DFT results

According to hybrid DFT (HSE06), neutral C in an interstitial position in Zr$_{10}$Si$_{7}$ (P$\bar{3}$1m, trigonal) (34-atom cell, Si-rich) (remark: doubtful: it includes the strain energy of another functional's geometry) has an E$_{form}$ of -0.80 eV.
According to PBEsol+SOC, a (110) slab of CmO$_{2}$ (Fm$\bar{3}$m, cubic) (9.5 Å film) has a surface energy per unit area of 1.19 J/m^2.